Calculated properties

| compound | space group | theory | result |
|---|---|---|---|
| orthorhombic C<sub>2</sub>H<sub>12</sub>F<sub>6</sub>N<sub>2</sub>Si | Pnnm | r2SCAN+rVV10 | average net Bader charge per N atom -1.15 e; average net Bader charge per H atom 0.29 e; average net Bader charge per Si atom 3.41 e; average net Bader charge per C atom 0.29 e; average net Bader charge per F atom -0.87 e |
| NaBa4Sb3O | I4/mcm | r2SCAN+rVV10 | computed energy gap 0.89 eV |